{"compound": "Rb2CsKAg4S4", "space_group": "C2/m", "system": "-1% biaxial strain in the (100) plane", "method": "PBEsol", "remark": "without LO-TO splitting", "highest Γ-point phonon frequency [cm^-1]": 294}
{"compound": "CaPdF6", "space_group": "Fm-3m", "method": "PBEsol", "remark": "without LO-TO splitting", "highest Γ-point phonon frequency [cm^-1]": 624}
{"compound": "MgCu2GeTe4", "space_group": "I-42m", "method": "r²SCAN", "remark": "without LO-TO splitting", "highest Γ-point phonon frequency [cm^-1]": 262}
{"compound": "V5Al", "space_group": "Cmmm", "system": "at 5 gigapascals", "method": "PET-OMat-S (machine-learned potential)", "remark": "without LO-TO splitting", "highest Γ-point phonon frequency [cm^-1]": 404}
{"compound": "Cs2SeI4", "space_group": "I4/mmm", "system": "-1.5% biaxial strain in the (001) plane", "method": "r²SCAN", "remark": "without LO-TO splitting", "highest Γ-point phonon frequency [cm^-1]": 139}
{"compound": "Hf2NbSn", "space_group": "P4/mmm", "method": "PBEsol", "remark": "without LO-TO splitting", "highest Γ-point phonon frequency [cm^-1]": 192}
{"compound": "VWCuPt", "space_group": "Pmmm", "method": "PET-OMat-S (machine-learned potential)", "remark": "without LO-TO splitting", "highest Γ-point phonon frequency [cm^-1]": 217}
{"compound": "MgZn4Al2", "space_group": "C2/m", "method": "r²SCAN", "remark": "without LO-TO splitting", "highest Γ-point phonon frequency [cm^-1]": 457}